Computed values

With DFT (PBE), we obtain for TaMoN2 (space group Pmm2) a ΔH_f of -0.75 eV/atom.
With DFT (PBEsol), we obtain for Cd3HgSTe3 (space group R3m) a ΔH_f of -0.35 eV/atom.
With PBE+D3(BJ), we obtain for BiSbS3 (space group P2_1/m) a ΔH_f of -0.42 eV/atom.
Calculations on calcium subnitride (space group R-3m) with r2SCAN meta-GGA (remark: doubtful: it includes the strain energy of another functional's geometry) yield a ΔH_f of -0.90 eV/atom.
With DFT-LDA, we obtain for In4Al3GaN8 (space group Pm) a ΔH_f of -0.92 eV/atom.
Calculations on WTiC2 (space group R-3m) with DFT (PBE) yield a ΔH_f of -0.48 eV/atom.
Calculations on InGaSe2 (space group P6_3mc) with PET-OMAD-S+D3(BJ) (machine-learned potential) yield a ΔH_f of -0.45 eV/atom.
With PBE+D3(BJ), we obtain for a two-dimensional crystal of WMo2S4Se2 (space group Cm) (thickness 1 layer) a ΔH_f of -0.77 eV/atom.